When hexagonal ZrO (P-62m, no. 189) is calculated with r2SCAN, the bulk modulus is 211 GPa.
When I4/mmm Mn2Au (001)/Fm-3m SrO (100) is calculated with r2SCAN+rVV10 with HSE06 band edges (remark: this method failed a lab check: a barrier's change between two metals on one substrate), the electron barrier is 2.58 eV and the hole barrier is 2.20 eV.
We ran r2SCAN+rVV10 on I4/mmm TiAl3 (001)/F-43m GaSb (100) (remark: this method failed a lab check: work of separation) and found that its work of separation is 2.38 J/m².
When PtS2 on WSe2 is calculated with r2SCAN+rVV10 with HSE06 band edges, the electron barrier from the lower sheet into the upper is -0.723 eV.